Calculated properties

## Nb$_2$GaC(0001)/tetragonal HfO$_2$(101) interface
r2SCAN+rVV10 with HSE06 band edges results
remark: this method failed a lab check: a barrier's change between two metals on one substrate
n-SBH: 2.10 eV
p-SBH: 4.21 eV

## Sb_Si at the MoSi$_2$(001)/Si(110) interface, sheet concentration of 0.8×10¹⁴ atoms/cm²
DFT-r2SCAN results
remark: the contact is strongly strained; the reference site may not be converged; an idealized interface; this method failed its lab check
E$_{seg}$ (from bulk Si): -0.90 eV
ΔE$_{seg}$ (MoSi$_2$ bulk → interface): -1.79 eV

## a-ZrO$_2$/MoSe$_2$ monolayer insulator-semiconductor interface
dielectric-dependent PBE0 results
remark: a learned potential made the glass; this method failed its lab check
calculated gate dielectric bandgap: 5.448 eV

## Y3Si5 on Si(001), with segregated Hf
r2SCAN with HSE06 band edges results
remark: this method failed its lab check
n-SBH: 0.26 eV
p-SBH: 0.86 eV

## SrGa$_4$O$_7$(110)/RbSmS$_2$(0001) heterojunction
r2SCAN+rVV10 with HSE06 band edges results
remark: 4f levels left out
ΔE$_v$ (SrGa$_4$O$_7$ relative to RbSmS$_2$): -3.72 eV
ΔE$_c$ (SrGa$_4$O$_7$ relative to RbSmS$_2$): -2.44 eV

## TiO$_2$(112) [I4$_1$/amd] deposited on MoS$_2$ monolayer
r2SCAN+rVV10 results
remark: this method missed its lab check
film ε$_∞$,zz (z along the surface normal): 5.97

## P6/mmm YSi2(10-11) on C2/c Ta2O5(100)
r2SCAN+rVV10 results
minimum interfacial distance: 2.30 angstrom
interfacial dipole shift: -0.37 eV

## hexagonal BN(0001) deposited on TaC(100)
r2SCAN+rVV10 results
remark: this method missed its lab check
film ε$_∞$,zz (z along the surface normal): 2.74

## HfSe2 on SnS
r2SCAN+rVV10 with HSE06 band edges results
remark: this method failed a lab check: barrier for holes
ΔE$_v$ (SnS relative to HfSe$_2$): 0.612 eV

## a-Si$_2$Tb$_2$O$_7$/GaN insulator-semiconductor interface
r2SCAN with hybrid band edges results
remark: a learned potential made the glass; this method failed a lab check: barrier for electrons; 4f levels left out
conduction-band offset ΔE$_c$ (barrier for electrons): 2.979 eV

## crystalline Hf$_3$TiN$_4$ gate electrode on a-ZrO$_2$, with 4.5 O/nm² at the interface
DFT-r2SCAN results
remark: a learned potential made the glass
vacuum work function of the separated metal slab: 5.858 eV

## Os on CdSe(0001)
r2SCAN with HSE06 band edges results
remark: this method failed a lab check: a barrier's change between two contacts on one III–V crystal; this method failed a lab check: a barrier's change between two nitrides or other such compounds on Si or Ge
n-SBH: -0.29 eV
p-SBH: 1.71 eV

## V(110) on La2O3(0001) (A-type sesquioxide structure)
r2SCAN+rVV10 results
remark: this method failed a lab check: a work of adhesion's change between two substrates
reversible work per unit area to separate the interface into two free surfaces: 1.99 J/m2
work of adhesion (capped at twice the metal surface energy): 1.99 J/m2
contact angle (CA): 109 °

## GaSb/In0.9375Ga0.0625As0.8125Sb0.1875 on GaSb(001)
HSE06 + spin-orbit coupling results
ΔE$_c$ (In$_{0.9375}$Ga$_{0.0625}$As$_{0.8125}$Sb$_{0.1875}$ relative to GaSb): -0.829 eV
ΔE$_v$ (GaSb relative to In$_{0.9375}$Ga$_{0.0625}$As$_{0.8125}$Sb$_{0.1875}$): 0.387 eV
calculated bandgap of GaSb: 0.589 eV
calculated bandgap of In$_{0.9375}$Ga$_{0.0625}$As$_{0.8125}$Sb$_{0.1875}$: 0.147 eV

## Hg$_{0.3125}$Mg$_{0.6875}$S$_{0.3125}$Se$_{0.6875}$–HgZnSe (Hg content 37.5%) heterointerface, (001) orientation, at the in-plane lattice constant of InP
HSE06 + spin-orbit coupling results
ΔE$_c$ (Hg$_{0.375}$Zn$_{0.625}$Se relative to Hg$_{0.3125}$Mg$_{0.6875}$S$_{0.3125}$Se$_{0.6875}$): -0.411 eV
ΔE$_v$ (Hg$_{0.3125}$Mg$_{0.6875}$S$_{0.3125}$Se$_{0.6875}$ relative to Hg$_{0.375}$Zn$_{0.625}$Se): -0.587 eV
calculated bandgap of Hg$_{0.3125}$Mg$_{0.6875}$S$_{0.3125}$Se$_{0.6875}$: 2.093 eV
calculated bandgap of Hg$_{0.375}$Zn$_{0.625}$Se: 1.094 eV

## P63/mmc YCuO2(10-10) on P4/n SrBr2(100)
r2SCAN+rVV10 with HSE06 band edges results
ΔE$_v$ (YCuO$_2$ relative to SrBr$_2$): 1.08 eV
ΔE$_c$ (YCuO$_2$ relative to SrBr$_2$): -0.50 eV

## Cmcm ZrSi2(010) on R-3m Bi(01-12)
r2SCAN+rVV10 results
work per unit area to separate the interface into two free surfaces: 1.72 J/m2
minimum interfacial distance: 2.80 angstrom
ΔΦ (ZrSi$_2$ relative to Bi): 0.17 eV

## Pm-3m TmAu(111) on P-3m1 BaMg2As2(0001)
r2SCAN+rVV10 results
minimum interfacial distance: 2.65 angstrom
interfacial dipole shift: -0.10 eV

## Fm-3m Pb(100) on Cm AlGa3N4(010) [wurtzite (11-20)]
r2SCAN+rVV10 results
minimum interfacial distance: 2.43 angstrom
interfacial dipole shift: -0.58 eV

## hexagonal Co(0001) deposited on δ-NbN(100)
r2SCAN+rVV10 results
work per unit area to separate the interface into two free surfaces: 2.69 J/m2
minimum interfacial distance: 2.51 angstrom
ΔΦ (Co relative to NbN): 1.83 eV

## BaNbO$_3$(110) deposited on MgTe$_2$O$_5$(110)
r2SCAN+rVV10 results
minimum interfacial distance: 1.90 angstrom
interfacial dipole shift: -1.07 eV

## interfacial Pt_Ti in TiSi(010)/Si(110), sheet concentration of 1.59×10¹⁴ atoms/cm²
DFT-r2SCAN results
remark: another sort of site lies lower; a nearly equal site gives another shift; an idealized interface; this method failed its lab check
electron barrier change due to interface doping, Φ$_{Bn}$(doped) − Φ$_{Bn}$(clean): -0.03 eV

## PbS(100)/SiB$_3$(010) heterojunction
r2SCAN+rVV10 with HSE06 band edges results
ΔE$_v$ (PbS relative to SiB$_3$): 0.74 eV

## bcc W(110) deposited on Gd$_2$O$_3$(110)
r2SCAN+rVV10 results
minimum interfacial distance: 1.85 angstrom
interfacial dipole shift: 2.93 eV